Sn2CuAuNi4 (R-3m, rhombohedral) by GGA-PBEsol -> DOS within ~0.2 eV of EF 0.511 states/eV per atom
Sn3P4 (P63/m) by PET-OMat-S (machine-learned potential) -> elastic stiffness coefficient c44 15.09 GPa
ScN (P63/mmc, hexagonal), +2.25% shear, axes [0001] and [1-100] by DFT-LDA -> energy relative to the unstrained structure 2.783 meV per atom, shear component of the stress tensor 3.072 GPa
SnTi2CaS6 (P4/mmm, tetragonal) by GGA-PBE -> cell volume per atom 21 Å³/atom
NaRbSe (F-43m, cubic) by PBE+D3(BJ) (remark: doubtful: it includes the strain energy of another functional's geometry) -> heat of formation -1.0 eV per atom
SnSe, isolated sheet by GGA-PBEsol -> ionization energy 4.1 eV
HfSn2S5Se, sheet by GGA-PBEsol (remark: doubtful) -> EA 5.6 eV
orthorhombic PtSi, (001) biaxial strain, ε = -2% by GGA-PBEsol -> min. optical phonon freq. at Γ (imag. as negative) 31.46 cm-1
Ge2InTaO6 (P4/mmm, tetragonal) by vdW-DF-cx (remark: doubtful) -> directional harmonic mean hole mass ⟨1/mh*⟩⁻¹ 0.749 m₀
ZrHf3O8 (C2/m, monoclinic), (001) biaxial strain, ε = -1% by PET-OMAD-S+D3(BJ) (machine-learned potential) -> cell volume per atom 12 Å³/atom
Mg3CdF8 (Cmcm) by SevenNet-l3i5 (machine-learned potential) -> E − E(Pmmm ordering) -20.40 meV per atom
Ti8Si5Ge3 (Pm), +2% biaxial strain in the (001) plane by SCAN -> DOS within ~0.4 eV of EF 0.541 states/eV per atom
VNbN2 (P-6m2, hexagonal) by GGA-PBE -> cell volume per atom 10 Å³/atom
ThPt2Si2 (I4/mmm) by PET-MAD-S 1.6 (machine-learned potential) (remark: without LO-TO splitting) -> ω_max(Γ) 428 cm-1
Na4RbK3Se4 (P-43m, cubic) by GGA-PBE -> theoretical lowest direct bandgap 2.080 eV
Ni2Co2GeSi3 (Pm, monoclinic) by GGA-PBE -> minimum first-shell coordination distance d_min of Ge 2.352 Å, longest Ge bond length in the first coordination shell 2.639 Å